DFT results

compound & space group & case & method & outward shift δz of outer Zr atoms with respect to mid-slab [Å] & outward shift δz of outer Rh atoms with respect to mid-slab [Å] \\
\hline
Rh$_{3}$ZrB & Pm$\bar{3}$m & (100) slab, half a layer of ZrRh termination above Rh$_{2}$B & DFT-r2SCAN & -0.41 & 0.13 \\